## alpha-Al2O3 in R-3c, Mg on Al's site next to Si on Al's site, charge +1, spin 1/2, about C1 symmetry
r2SCAN on HSE06 geometries results
total aluminum spin population: -0.02 electrons
total magnesium spin population: 0.00 electrons
total oxygen spin population: 1.02 electrons
total silicon spin population: 0.00 electrons